DFT results

[GGA-PBEsol] Hf2TiN3 [Immm], (0 0 1) facet, 4.7 Å film: surface energy = 3.24 J m-2
[r²SCAN] C54 titanium digermanide [Fddd], (1 0 0) facet, 6.2 Å film: surface energy = 1.64 J m-2
[GGA-PBEsol] BeZn2SSe2 [P3m1], (11-20) surface, 9.5 Å film: surface energy = 0.30 J m-2
[MACE-MPA-0 (machine-learned potential)] B2 cobalt monoaluminide, (1 1 0) facet, 12.1 Å film: surface energy = 2.10 J m-2